HSE06 on r2SCAN+rVV10 geometries predicts that Be/Zr co-doped rocksalt AlN with 4.17% Be and 4.17% Zr on the cation sites (relaxed lattice parameters and positions (zero stress), one Al₄₄Be₂Zr₂N₄₈ SQS, no configurational averaging) (remark: this method missed its lab check) has a calculated band gap (counting any defect levels) of 4.0 eV.
PBEsol gives Gd-doped polar orthorhombic HfO₂ (Pca2₁) with Gd on 6.25% of cation sites and charge-compensating vacancies on 1.56% of O sites (in-plane cell vectors of the polar phase's (111) plane scaled by -1% biaxial strain, own orientation of lowest energy, one special quasi-random Hf₃₀Gd₂O₆₃ cell) (remark: not checked against measurements; 4f levels left out) a calculated band gap (counting any defect levels) of 3.4 eV.